Simulation summary

Bi₂OS₂ (C2/m, monoclinic), 2D slab, N = 2 layers | r²SCAN+D3(BJ) | hole mass (harmonic mean over directions) 1.087 m_e
AgInSe₂, (112̄0) surface slab, around 9 Å in thickness, indices relative to the ordered structure's axes | HISS | calculated band gap 1.80 eV
CaPtZnAl₂ (I4mm, tetragonal) | r²SCAN+rVV10 | formation energy -0.69 eV/atom
Ta₄Al₃ (P6/mmm, hexagonal) | HSEsol | density of states within about 0.4 eV of the Fermi level 0.582 states/eV per atom
Mn₂Zr₂CGe₂ (I4/mmm, tetragonal), (100) surface, film thickness 3.8 Å | DFT-r2SCAN | surface energy 1.73 J/m2
Au₂InGa₂ (P6₃/mmc, hexagonal), neutral V_Au, 30-atom supercell, referenced to the pure elements | DFT-PBEsol | formation energy 1.46 eV
HgSbAs (R3m), (11-20) surface, 9.7 Å film | DFT-PBEsol | surface energy 0.32 J/m2
SrS₂O₆, 2D slab | DFT (LDA) | ionization potential 8.31 eV
Ba₄Mg₅Y (P4/mmm, tetragonal), (110) surface, film thickness 5.8 Å | DFT-HSE06 (remark: doubtful: it includes the strain energy of another functional's geometry) | surface energy 0.45 J/m2
Al₃PAs₂ (Imm2, orthorhombic) | DFT-r2SCAN | lattice constant a 3.965 Å | lattice constant b 11.89 Å | lattice constant c 5.607 Å
LuPb2 (I4/mmm), (100) surface, 7.7 Å film | HISS | calculated band gap 0.00 eV
ramsdellite-type TiO₂, Ca_Ti, dopant: Ca, 25% | DFT-HSE06 (remark: doubtful) | calculated widest gap near the Fermi level 1.873 eV [experiment: undoped TiO2 (anatase, I41/amd): band gap = 3.28 eV (commercial powder, 9 m2/g)]
ZrP (R3m), Sb substituting for P (site 2 of 2), 1 in 14 | DFT-r2SCAN | density of states within about 0.4 eV of the Fermi level 0.318 states/eV per atom
Ag2Al (C2/m), (100) surface, 19.8 Å film | DFT-r2SCAN | work function 4.29 eV
Yb₃Si₅ (P31m, trigonal), In_Si (3-fold site), on 1 of 15 sublattice sites | optB86b-vdW (remark: doubtful) | density of states within about 0.4 eV of the Fermi level 0.417 states/eV per atom
NiCuAl4 (P-3m1), (10-10) surface, 9.8 Å film | MS0 (remark: doubtful: it includes the strain energy of another functional's geometry) | surface energy 1.13 J/m2